{"formula": "AlCuS₂", "sg": "R-3m, No. 166", "xc": "PBEsol", "heat of formation [eV atom⁻¹]": -0.73}
{"formula": "C6H6INO", "sg": "P21", "xc": "LDA", "remark": "doubtful", "average electron effective mass [m_e]": 4.76}
{"formula": "antimonyl bromide", "sg": "P4/nmm, No. 129", "case": "biaxial ε_∥ = +4.5%, (001) plane", "xc": "HSE06+D3", "volume [A^3/atom]": 20.9}
{"formula": "W2SSe2Te", "sg": "P3m1", "case": "+0.8% biaxial strain in the (0001) plane", "xc": "SevenNet-0+D3(BJ) (machine-learned potential)", "strain energy per atom [meV atom⁻¹]": 1.678, "average in-plane normal stress (+ tensile, − compressive) [GPa]": 1.609}
{"formula": "Ti3Se2Te4", "sg": "P-3m1", "case": "on the lattice of Zr3Se2Te4", "xc": "PBEsol+DMFT", "largest paramagnetic-state d-shell local moment at long times [Bohr magnetons]": 0.197, "largest unscreened (instantaneous) d-shell local moment [Bohr magnetons]": 1.506, "quasiparticle mass enhancement": 1.174}
{"formula": "Pb3Zn3SeTe5", "sg": "Cm", "xc": "HSE06", "calculated lowest direct band-gap energy E_dir [eV]": 1.212}
{"formula": "iron monoboride", "sg": "P-6m2, No. 187", "xc": "PBEsol", "electronic DOS in a window of about ±0.2 eV centered on the Fermi energy [states/eV per atom]": 0.433, "average electron speed at the Fermi level [10⁵ m/s]": 3.684}
{"formula": "FrCrF6", "sg": "R-3m", "case": "spins alternating (0001) planes", "xc": "PBEsol", "maximum site-projected spin moment [Bohr magnetons]": 0.968, "E − E(FM start) [meV per Cr atom]": 17.64}
{"formula": "Co₂Ga₂Se₅", "sg": "P-3m1, No. 164", "case": "at a pressure of 3 GPa", "xc": "v2-sregTM", "calculated bandgap energy [eV]": 0.00}
{"formula": "Co₃Pt₂W₃", "sg": "Pmm2, No. 25", "xc": "r2SCAN-L", "net spin moment [μB/atom]": 0.59}
{"formula": "lithium orthoantimonate", "sg": "I4/mmm, No. 139", "xc": "PBEsol+U", "calculated lowest direct band-gap energy E_dir [eV]": 2.307}
{"formula": "YHBrI", "sg": "P-3m1", "xc": "MS-B86bl", "directionally averaged hole effective mass (harmonic mean) [m_e]": 1.056}
{"formula": "ZnNi5", "sg": "R32", "xc": "PET-OMat-S (machine-learned potential)", "heat of formation [eV atom⁻¹]": -0.05}
{"formula": "AgInMgTe₃", "sg": "Cm, No. 8", "xc": "PBEsol+D3", "remark": "doubtful: it includes the strain energy of another functional's geometry", "heat of formation [eV atom⁻¹]": -0.37}
{"formula": "VTiSe3Te", "sg": "Pm", "xc": "HSE06+D3(BJ)", "net spin moment [μB/atom]": 0.26}
{"formula": "AtCN", "sg": "R3m, No. 160", "case": "same cell size and shape as CIN", "xc": "TASK", "remark": "doubtful", "average electron effective mass [m_e]": 0.80}